Compound; Case; Theory; Remark; Segregation energy from a substitutional site in bulk Al3Sc (negative if bound) [eV]
Cl on an Al site at the Σ3 (112)[1-10] symmetric tilt grain boundary of L1_2-ordered Al3Sc; one Al atom replaced by solute per 1.64 nm² of GB, 0.4 Å from the boundary plane; r²SCAN; not checked against measurements; -1.47